## wurtzite gallium(III) phosphide (space group P63mc), (10-10) surface plane, slab thickness = 16.8 Å
PBE results
γ_surf: 0.6 J/m2
experimental value: GaP (zinc-blende, F-43m): surface energy = 1.9 J/m² ((110) face)